DFT results

Sr2PdO3 [Immm], biaxially strained by +2.4% in the (001) plane by DFT-PBE -> distance from strontium to the furthest atom in its first coordination sphere 2.769 angstrom, ε⊥ (normal to the (001) plane) -1.056 %
CuAu-ordered GaAlAs2 [P-4m2], (001) biaxial strain, ε∥ = -1.5%, ε⊥ = 0 by HSE06@PBE -> theoretical bandgap 1.72 eV
Ba2HfTiO6 [Fm-3m] by DFT-r2SCAN (remark: doubtful) -> harmonic average of the effective mass of holes over crystal directions 1.154 m_e
SnHfO4 [I4_1/a], cell parameters taken from SnGeO4 by optB88-vdW -> CBM effective mass 0.44 m_e
Fe2PdPt3Ni2 [Cmmm] by DFT-PBEsol -> crystal density 14.58 g/cm3, ⟨dNN⟩ 2.622 angstrom, cell parameter a 7.250 angstrom, lattice constant b 7.600 angstrom, lattice parameter c 3.808 angstrom, average nearest-neighbor distance at the 12-coordinate Pd site 2.646 angstrom
TaSi4C3Ge2 [P3m1], P = 1 GPa by DFT-PBEsol -> theoretical bandgap 0.00 eV
WS3 [P4/ncc] by DFT-PBEsol -> stiffness matrix element C33 12.78 GPa, stiffness matrix element C44 4.24 GPa, Poisson's ratio (Hill) 0.222
InGaNAs [Pmm2], biaxially strained by -1% in the (100) plane by PET-OMat-S (machine-learned potential) -> mean atomic volume 19.3 Å³ per atom